[r2SCAN] Mg₆Sr₄F₁₉ [I23, cubic]: phonon free energy Fph(50 K) = 48 meV per atom, phonon free energy Fph(100 K) = 46 meV per atom, phonon free energy Fph(200 K) = 33 meV per atom, phonon free energy Fph(298 K) = 11 meV per atom, phonon free energy Fph(600 K) = -95 meV per atom, phonon free energy Fph(1000 K) = -294 meV per atom
[r2SCAN] Cr2HfS4 [C2/m]: phonon free energy Fph(50 K) = 39 meV per atom, phonon free energy Fph(100 K) = 37 meV per atom, phonon free energy Fph(200 K) = 22 meV per atom, phonon free energy Fph(298 K) = -2 meV per atom, phonon free energy Fph(600 K) = -119 meV per atom, phonon free energy Fph(1000 K) = -332 meV per atom